cubic AgCTi₃ (space group Pm3̄m) was studied in r²SCAN, where its 3d-projected electron count per Ti site in the occupied bands equals 2.8, its barycentre of the filled part of the Ti 3d band referenced to the Fermi energy equals -1.90 eV, its 4d-projected electron count per Ag site in the occupied bands equals 9.7, its barycentre of the filled part of the Ag 4d band referenced to the Fermi energy equals -5.04 eV, its 2p-projected electron count per C site in the occupied bands equals 3.5 and its barycentre of the filled part of the C 2p band referenced to the Fermi energy equals -3.59 eV. Within r²SCAN, Mn2Ga2Si (space group P-3m1) is found to have a 3d-projected electron count per Mn site in the occupied bands of 5.9, a barycentre of the filled part of the Mn 3d band referenced to the Fermi energy of -2.14 eV, a 4s-projected electron count per Ga site in the occupied bands of 1.1, a barycentre of the filled part of the Ga 4s band referenced to the Fermi energy of -6.97 eV, a 4p-projected electron count per Ga site in the occupied bands of 2.3 and a barycentre of the filled part of the Ga 4p band referenced to the Fermi energy of -3.79 eV. triclinic InK₆P₃ (space group P1) was studied in r²SCAN+rVV10, where its 3p-projected electron count per K site in the occupied bands equals 6.0, its mean energy of the filled potassium 3p states measured from the valence band edge equals -14.41 eV, its 5s-projected electron count per In site in the occupied bands equals 1.1, its mean energy of the filled indium 5s states measured from the valence band edge equals -5.38 eV, its 5p-projected electron count per In site in the occupied bands equals 1.9 and its 3p-projected electron count per P site in the occupied bands equals 4.5. Within r²SCAN+rVV10, Cs2RhCl6 (space group Fm-3m) is found to have a 5p-projected electron count per Cs site in the occupied bands of 6.0, a mean energy of the filled cesium 5p states measured from the valence band edge of -6.24 eV, a 4d-projected electron count per Rh site in the occupied bands of 7.8, a mean energy of the filled rhodium 4d states measured from the valence band edge of -2.71 eV, a 3p-projected electron count per Cl site in the occupied bands of 5.5 and a mean energy of the filled chlorine 3p states measured from the valence band edge of -1.97 eV. monoclinic C₁₄H₁₂F₂N₄O₄ (space group Cc) was studied in r²SCAN+rVV10, where its 2p-projected electron count per C site in the occupied bands equals 2.5, its mean energy of the filled carbon 2p states measured from the valence band edge equals -5.14 eV, its 1s-projected electron count per H site in the occupied bands equals 0.6, its mean energy of the filled hydrogen 1s states measured from the valence band edge equals -5.46 eV, its 2p-projected electron count per O site in the occupied bands equals 4.3 and its mean energy of the filled oxygen 2p states measured from the valence band edge equals -3.60 eV. Within r²SCAN+rVV10, Ba4RhNBr2 (space group P2/m) is found to have a 4p-projected electron count per Br site in the occupied bands of 5.7 and a mean energy of the filled bromine 4p states measured from the valence band edge of -4.36 eV. Within r²SCAN, hexagonal AgAu₄Y (space group P6/mmm) is found to have a 4d-projected electron count per Y site in the occupied bands of 2.1, a barycentre of the filled part of the Y 4d band referenced to the Fermi energy of -3.08 eV, a 4d-projected electron count per Ag site in the occupied bands of 9.8, a barycentre of the filled part of the Ag 4d band referenced to the Fermi energy of -4.60 eV, a 5d-projected electron count per Au site in the occupied bands of 9.7 and a barycentre of the filled part of the Au 5d band referenced to the Fermi energy of -4.42 eV. monoclinic PaS₄Sb (space group C2/m) was studied in r²SCAN+rVV10, where its 3p-projected electron count per S site in the occupied bands equals 4.4 and its mean energy of the filled sulfur 3p states measured from the valence band edge equals -2.40 eV. Within r²SCAN, monoclinic Ag₂Al₃Ga₃ (space group C2/m) is found to have a 4d-projected electron count per Ag site in the occupied bands of 9.7, a barycentre of the filled part of the Ag 4d band referenced to the Fermi energy of -5.78 eV, a 4s-projected electron count per Ga site in the occupied bands of 1.2, a barycentre of the filled part of the Ga 4s band referenced to the Fermi energy of -6.12 eV, a 4p-projected electron count per Ga site in the occupied bands of 2.2 and a barycentre of the filled part of the Ga 4p band referenced to the Fermi energy of -4.19 eV. orthorhombic Cs₂Mn₃Se₄ (space group Ibam) was studied in r²SCAN+rVV10, where its 5p-projected electron count per Cs site in the occupied bands equals 6.0, its mean energy of the filled cesium 5p states measured from the valence band edge equals -8.39 eV, its 3d-projected electron count per Mn site in the occupied bands equals 5.4, its mean energy of the filled manganese 3d states measured from the valence band edge equals -2.43 eV, its 4p-projected electron count per Se site in the occupied bands equals 5.1 and its mean energy of the filled selenium 4p states measured from the valence band edge equals -2.20 eV. Within r²SCAN+U+rVV10, rhombohedral Br₈Co₂CsLa (space group R3̄) is found to have a 5p-projected electron count per Cs site in the occupied bands of 6.0, a mean energy of the filled cesium 5p states measured from the valence band edge of -6.80 eV, a 5d-projected electron count per La site in the occupied bands of 1.6, a 4f-projected electron count per La site in the occupied bands of 0.2, a mean energy of the filled lanthanum 4f states measured from the valence band edge of -1.59 eV and a 3d-projected electron count per Co site in the occupied bands of 7.3. monoclinic Ni₂Pt (space group C2/m) was studied in r²SCAN, where its 3d-projected electron count per Ni site in the occupied bands equals 8.7, its barycentre of the filled part of the Ni 3d band referenced to the Fermi energy equals -2.18 eV, its 5d-projected electron count per Pt site in the occupied bands equals 9.0 and its barycentre of the filled part of the Pt 5d band referenced to the Fermi energy equals -3.88 eV. La2Ag3GaAl4 (space group P-4m2) was studied in r²SCAN, where its 5d-projected electron count per La site in the occupied bands equals 2.2, its barycentre of the filled part of the La 5d band referenced to the Fermi energy equals -1.96 eV, its 4f-projected electron count per La site in the occupied bands equals 0.1, its barycentre of the filled part of the La 4f band referenced to the Fermi energy equals -1.59 eV, its 4d-projected electron count per Ag site in the occupied bands equals 9.7 and its barycentre of the filled part of the Ag 4d band referenced to the Fermi energy equals -5.58 eV. Within r²SCAN+U, monoclinic Br₈Pb₂PuRb (space group P2/m) is found to have a 5f-projected electron count per Pu site in the occupied bands of 5.2, a mean energy of the filled plutonium 5f states measured from the valence band edge of -0.67 eV, a 4p-projected electron count per Br site in the occupied bands of 5.4 and a mean energy of the filled bromine 4p states measured from the valence band edge of -1.86 eV. Within r²SCAN, cubic Pa₇Te (space group Fm3̄m) is found to have a 6d-projected electron count per Pa site in the occupied bands of 2.8, a barycentre of the filled part of the Pa 6d band referenced to the Fermi energy of -2.18 eV, a 5f-projected electron count per Pa site in the occupied bands of 1.7, a barycentre of the filled part of the Pa 5f band referenced to the Fermi energy of -1.05 eV, a 5s-projected electron count per Te site in the occupied bands of 1.4 and a barycentre of the filled part of the Te 5s band referenced to the Fermi energy of -12.69 eV. Within r²SCAN+rVV10, monoclinic AmBr₄La (space group C2/c) is found to have a 5d-projected electron count per La site in the occupied bands of 1.8, a mean energy of the filled lanthanum 5d states measured from the valence band edge of -3.88 eV, a 4f-projected electron count per La site in the occupied bands of 0.2, a mean energy of the filled lanthanum 4f states measured from the valence band edge of -2.83 eV, a 6d-projected electron count per Am site in the occupied bands of 1.0 and a mean energy of the filled americium 6d states measured from the valence band edge of -6.18 eV.